| crystal | functional | remark | result |
|---|---|---|---|
| gas-phase dissociative ionization e⁻ + InCl2(OMe) → InCl(OMe) + Cl⁺ + 2 e⁻ | r2SCAN-D4//ωB97X-D3(BJ) | not checked against measurements | thermochemical threshold at 0 K 16.63 eV |
| loss of one H atom from adsorbed NHCHCHNH to the Al/Ni-terminated NiAl(110) surface, leaving NHCHCHN* and H* | harmonic transition-state theory on r2SCAN+rVV10//rev-vdW-DF2 | the same calculation in rev-vdW-DF2 missed its lab check on barriers | log10 kf(200 °C) in s⁻¹ 5.0; log10 kf(300 °C) in s⁻¹ 6.6; log10 kf(400 °C) in s⁻¹ 7.8; log10 of the reverse reaction rate per site in s⁻¹ at unit coverages and 300 °C 1.9; log10 of the reaction probability per gas-surface collision at 300 °C 0.0 |